Simulation summary

[rev-vdW-DF2] reaction TiBr* + H* → Ti* + HBr* on Si-terminated TiSi(210) (axes b < c < a) (remark: this method puts whole depositions too far uphill): reaction energy (each species adsorbed separately) = 2.31 eV
[RPBE//r2SCAN+rVV10] Ir(111) with 8.8 O per nm² on its terrace, etch step *IrO + *O → IrO2(g) (the Ir is an adatom, and takes O from the terrace), 1.02 nm² cell (remark: not checked against measurements; a structure isn't fully relaxed): reaction energy (to the adsorbed products, before desorption) = -1.14 eV
[RPBE//rev-vdW-DF2] step in which adsorbed CH2 and adsorbed O react to give adsorbed CH and adsorbed OH on Ni(111) (remark: not checked against measurements): reaction energy (each species adsorbed separately) = -0.15 eV
[rev-vdW-DF2//r2SCAN+rVV10] hydroxylated (101) surface of α-cristobalite SiO2, 4.9 OH nm⁻², all single silanols, reaction Hf-O-H* + TiCl4 → Hf-O-TiCl3* + HCl (next cycle's ligand exchange; following O-H* + HfCl4 → O-HfCl3* + HCl and then O-HfCl3* + H2O → O-HfCl2(OH)* + HCl and then O-HfCl2(OH)* + H2O → O-HfCl(OH)2* + HCl and then O-HfCl(OH)2* + H2O → O-Hf(OH)3* + HCl; the grafted Hf is bonded to one O and one OH of the surface), lateral cell area of 1.63 nm² (remark: not checked against measurements; other bonds change too): reaction energy (from the separated reactants to the separated products) = -0.11 eV, reaction energy (from the separated reactants to the adsorbed products, before desorption) = -0.34 eV, desorption energy of the gaseous product = 0.24 eV
[HSE06-D3(BJ)//r2SCAN+rVV10] (2×1)-reconstructed Si(100) carrying one Br on every dimer atom, etch step (*Si)2SiBr2 → the surface without it + SiBr2(g) (SiBr2 leaving; once the site has reacted with 1 Br2), A = 1.18 nm² per surface cell (remark: r2SCAN+rVV10 missed its lab check on desorption; includes the strain of a crowded layer; one ligand starts as a bridge to another atom): reaction energy (to the separated products) = 1.16 eV
[optB88-vdW//rev-vdW-DF2] the reaction CuO(Me-amd)* → Cu(Me-amd)* + O* on Cu(111), Me-amd: N,N'-dimethylacetamidinate (remark: this method puts whole depositions too far uphill): reaction energy (each species adsorbed separately) = 0.57 eV
[optB88-vdW//r2SCAN+rVV10] clean Ru(0001) surface, reaction HfCl4 → HfCl3* + Cl* at a full inhibitor layer of 1,2,4-triazole (bound by triazole → C2H3N3*; 3.8 per nm²), less one molecule per cell,, slab cell with a surface area of 1.57 nm² (remark: not checked against measurements; the inhibitors move aside, over an unknown barrier): reaction energy (from the separated reactants to the adsorbed products) = -2.66 eV
[optB88-vdW//rev-vdW-DF2] reaction Mo(N(CH3)2)2(NH3)* → Mo(HN(CH3)2)(N(CH3)2)(NH2)* on Mo/N-terminated β-Mo2N(001) (remark: this method puts whole depositions too far uphill): reaction energy (each species adsorbed separately) = -0.06 eV
[optB88-vdW//rev-vdW-DF2] formation of MoO* and OH* from MoO(OH)* on (10-11)-oriented hexagonal MoSi2 with a terminating Si layer (remark: this method puts whole depositions too far uphill): reaction energy (each species adsorbed separately) = 0.24 eV
[rev-vdW-DF2] Nb(CH3)3Cl2* + SiI3* -> Nb(CH3)3Cl* + SiClI3* on Si-terminated NbSi2 (10-12) (remark: this method puts whole depositions too far uphill): reaction energy (each species adsorbed separately) = 0.83 eV
[HSE06-D3(BJ)//r2SCAN+rVV10] F-terminated α-Al2O3(0001) (15.3 F/nm²), ligand transfer F* + Hacac → acac* + HF, which hands acac to a top Al atom (originally bonded to 3 O and 3 F), A = 1.37 nm² per surface cell (remark: not checked against measurements; a surface atom is also pulled from its site): reaction energy (from the separated reactants to the adsorbed products, before desorption) = 1.66 eV
[RPBE//rev-vdW-DF2] the reaction Ti(NH)I* → Ti(HI)N* on N/Ti-terminated TiN(100) (remark: this method puts whole depositions too far uphill): reaction energy (each species adsorbed separately) = 2.61 eV
[optB88-vdW//rev-vdW-DF2] reaction COH* → OH* + C* on Sc/Si-terminated ScSi(010) (axes c < a < b) (remark: not checked against measurements; the program warned about an electronic state): reaction energy (each species adsorbed separately) = -1.72 eV
[RPBE//rev-vdW-DF2] the reaction H2* → 2 H* on Al-terminated RuAl(100) precovered with 7.4 Al per nm², 1.07 nm² cell (remark: not checked against measurements; a stray imaginary mode, so a lower structure may lie near): reaction energy (each species adsorbed separately) = 0.33 eV
[RPBE//rev-vdW-DF2] the reaction CHNH2* → CHNH* + H* on Ni/Si-terminated NiSi(111) (remark: not checked against measurements): reaction energy (each species adsorbed separately) = -0.20 eV
[rev-vdW-DF2//r2SCAN+rVV10] amorphous HfO2 with 6.7×10¹⁴ OH/cm², reaction PhSH → SPh* + H* (by S-H scission; PhSH = benzenethiol), slab cell with a surface area of 1.19 nm² (remark: not checked against measurements; one patch of a glass that a learned potential made): reaction energy (from the separated reactants to the adsorbed products) = -0.81 eV
[optB88-vdW//rev-vdW-DF2] surface reaction CH3CHCHCH2_ads → CH2CHCHCH2_ads + H_ads on single-crystal Rh(111) (remark: not checked against measurements): reaction energy (each species adsorbed separately) = -0.12 eV
[r2SCAN+rVV10//rev-vdW-DF2] the reaction AlH2(CH3)* → AlH(CH3)* + H* on Al/Sc-terminated Al3Sc(111) (remark: this method puts whole depositions too far uphill): reaction energy (each species adsorbed separately) = -0.38 eV
[ωB97M-V//r2SCAN+rVV10] amorphous TiO2 with 4.1 OH per nm², reaction HfCp(OMe)3 → Hf(C5H5)(OMe)2* + OMe* (HfCp(OMe)3 = (cyclopentadienyl)trimethoxohafnium), 1.46 nm² cell (remark: not checked against measurements; one patch of a glass that a learned potential made): reaction energy (from the separated reactants to the adsorbed products) = -1.80 eV
[r2SCAN+rVV10//rev-vdW-DF2] the reaction CCCCC* → CCC* + C2* on Si-terminated Mo3Si(110) (remark: not checked against measurements): reaction energy (each species adsorbed separately) = 0.58 eV
[rev-vdW-DF2] the reaction Mo(acac)2* → Mo(acac)* + acac* on Mo(110), acac: acetylacetonate (remark: this method puts whole depositions too far uphill): reaction energy (each species adsorbed separately) = 0.31 eV
[rev-vdW-DF2//r2SCAN+rVV10] amorphous Si3N4 film surface with NH2 and NH site densities of 4.3 and 4.3 nm⁻², respectively, reaction N-H* + MoO2Cl2 → N-MoO2Cl* + HCl at a full inhibitor layer of benzenethiol (bound by PhSH + NH2* → C6H5S* + NH3; 3.4 per nm²), less one molecule per cell,, slab cell with a surface area of 1.16 nm² (remark: not checked against measurements; its edge-sharing tetrahedra may be unusually reactive; one patch of a glass that a learned potential made; other bonds change too; the slab has a lower form): reaction energy (from the separated reactants to the adsorbed products) = -0.51 eV, reaction energy (from the separated reactants to the separated products) = 0.18 eV
[rev-vdW-DF2] elementary step cyclo[CH(CH2CH3)CH2CH2CH2CH2]* → cyclo[C(CH2CH3)CH2CH2CH2CH2]* + H* on the Co(0001) surface (remark: not checked against measurements): reaction energy (each species adsorbed separately) = 0.55 eV
[rev-vdW-DF2] the reaction Al(CH3)Cl2* → Al(CH3)Cl* + Cl* on Al-terminated γ-TiAl(110) (remark: this method puts whole depositions too far uphill): reaction energy (each species adsorbed separately) = 0.19 eV
[rev-vdW-DF2] surface decomposition of SiFI* to SiI* + F* on the Si termination of CoSi2(111) (remark: not checked against measurements): reaction energy (each species adsorbed separately) = 0.14 eV
[rev-vdW-DF2//r2SCAN+rVV10] clean W(110) surface, reaction Ru(EtCp)(NC4H4) → C11H12NRu* + H* (by C-H scission; Ru(EtCp)(NC4H4) = (ethylcyclopentadienyl)(pyrrolyl)ruthenium), slab cell with a surface area of 1.13 nm² (remark: not checked against measurements): reaction energy (from the separated reactants to the adsorbed products) = -4.45 eV
[RPBE//rev-vdW-DF2] elementary step CCN* → CN* + C* on the Ni termination of δ-Ni2Si(100) in the b < a < c cell setting (remark: not checked against measurements): reaction energy (each species adsorbed separately) = -0.09 eV
[rev-vdW-DF2//r2SCAN+rVV10] wurtzite CoO(0001) with 5.7 bridging OH per nm² (a model of cobalt's native oxide), reaction O-H* + Hf(NMe2)4 → O-Hf(NMe2)3* + HNMe2 (Hf(NMe2)4 = tetrakis(dimethylamido)hafnium) at a full inhibitor layer of acetylacetone (enol) (bound by Hacac + OH* → C5H7O2* + H2O; 2.8 per nm²), 1.40 nm² cell (remark: not checked against measurements; this method nearly closes the oxide's gap): reaction energy (from the separated reactants to the adsorbed products) = 0.31 eV, reaction energy (from the separated reactants to the separated products) = 0.54 eV
[r2SCAN on r2SCAN+rVV10 geometries] amorphous silicon oxyfluoride (SiOF) whose F atomic fraction is 7% (represented by Si36F8O68), reaction Si-F + HCl → Si-Cl + HF of one molecule with one Si-F bond, one bond (1.58 Å) selected as representative, nearest neighbors of the attacked Si: F 1.58 Å, O 1.60 Å, O 1.60 Å, O 1.63 Å, leaving F bonded to 1 Si (remark: the same calculation in r2SCAN+rVV10 missed its lab check on reaction energies; the glass is a bond-switching model): reaction energy (from the free gas and the empty glass, with the by-product removed to the gas, negative if favourable) = 0.72 eV
[rev-vdW-DF2] C2H5* → CH3* + CH2* over the Si-terminated (011) facet of IrSi (b < a < c) (remark: not checked against measurements): reaction energy (each species adsorbed separately) = 0.10 eV
[optB88-vdW//rev-vdW-DF2] reaction Al(Me-amd)* → Al* + Me-amd* on Al-terminated θ-CuAl2(001) precovered with 10.9 Al per nm², 1.46 nm² cell, Me-amd: N,N'-dimethylacetamidinate (remark: this method puts whole depositions too far uphill; the surface itself rearranges; an adsorbed state may be short-lived): reaction energy (each species adsorbed separately) = -0.15 eV
[RPBE//r2SCAN+rVV10] otherwise H-passivated Si(001)-2×1 surface, reaction SiH2(g) → SiH2* (addition to dangling bonds; the Si atom bridges the two sites) at the two atoms of one dimer (bare Ge and bare Ge), lateral cell area of 2.36 nm² (remark: not checked against measurements; a structure isn't fully relaxed): reaction energy (from the separated reactants to the product, at the best site found) = -2.61 eV